Calculated properties

| crystal | symmetry | system | theory | remark | highest zone-center phonon [cm⁻¹] |
|---|---|---|---|---|---|
| Hg6S5Te | R3 | - | Stillinger-Weber (force field) | without LO-TO splitting | 345 |
| ScTaO4 | Cmmm | -2% uniaxial strain along [010] | GGA-PBEsol | without LO-TO splitting | 824 |
| Au4MnPd3 | Immm, orthorhombic | - | MACE-MPA-0 (machine-learned potential) | without LO-TO splitting | 186 |
| C2H2Cl4 | P2_1/c, monoclinic | - | r²SCAN+D3(BJ) | without LO-TO splitting | 3114 |